{"compound": "lead interstitial in amorphous Al2O3", "system": "q = 0, ensemble mean over amorphous models, lowest-energy site in each", "method": "r²SCAN+rVV10 on r²SCAN geometries", "remark": "not checked against measurements; a learned potential made the glass; charge or spin leaves the guest in some cells", "solution energy with bulk lead as the reference state [eV]": 2.99, "solution energy relative to a free Pb atom [eV]": -0.11}